Calculated properties

| compound | theory | remark | result |
|---|---|---|---|
| P-6m2 WC(11-20)/Pmc21 ScAlN2(100) [wurtzite (11-20)] junction, lattice match 2 | r2SCAN+rVV10 | this method failed a lab check: work of separation | work of separation 2.58 J/m² |
| P6/mmm CoSn(10-10)/F-43m AlP(110) junction | r2SCAN+rVV10 | - | shortest distance across 2.19 Å; interface dipole -0.408 eV |
| Fm-3m BaTe(100)/Cmcm CsCuO(100) junction | r2SCAN+rVV10 with HSE06 band edges | - | valence offset (film less substrate) -0.324 eV; conduction offset (film less substrate) -0.467 eV |
| P21/m NbSe3(001) on Pm-3m ScF3(110) | r2SCAN+rVV10 | - | shortest distance across 2.30 Å |